DFT results

Q: What does DFT (r2SCAN) give for Mo4Ir2PtAg (Pmm2) (+1.5% biaxial strain in the (001) plane)?
A: The calculated band gap is 0.00 eV.

Task: estimate the DFT (r2SCAN) result for RhSn (P213) (at 1.5 GPa).
Answer: N(E) within ~0.2 eV of E<sub>F</sub> 0.268 states/eV per atom

Task: estimate the DFT-LDA result for cubic Pb<sub>3</sub>HgTe<sub>4</sub> (#215).
Answer: average volume per atom 42.9 Å³ per atom

Q: What does hybrid DFT (HSE06) give for tetragonal Fe<sub>4</sub>Pt<sub>6</sub>CoNi (#123) (at 8 GPa)?
A: The net magnetic moment μ is 1.52 μ_B/atom.